{"compound": "a free-standing (112) film of 8 cation layers cut from tetragonal (P42/nmc) Hf0.5Zr0.5O2", "system": "indexed on a 3.6 × 3.6 × 5.2 Å cell, Hf and Zr in alternate planes, with 1 HCl taken up on each face per 37 Å² cell", "method": "r2SCAN+rVV10", "remark": "not checked against measurements", "relative energy of the parent bulk polymorph, referenced to bulk monoclinic P21/c [meV per cation]": 94.9}
{"compound": "freestanding (100)-oriented cubic Fm-3m ZrO2 thin film with a thickness of 6 cation layers", "system": "H2O adsorbed on both faces, 1 per 26 Å² on each", "method": "LDA on r2SCAN+rVV10 geometries", "remark": "not checked against measurements", "relative energy of the parent bulk polymorph, referenced to bulk monoclinic P21/c [meV per cation]": 94.9}
{"compound": "isolated slab with 2 metal-atom layers built from bulk ferroelectric Pca21 HfO2 in the (001) orientation", "system": "polar axis along c, 2 H2O adsorbed on each surface per 26 Å² cell", "method": "r2SCAN on r2SCAN+rVV10 geometries", "remark": "not checked against measurements", "relative energy of the parent bulk polymorph, referenced to bulk monoclinic P21/c [meV per cation]": 61.7}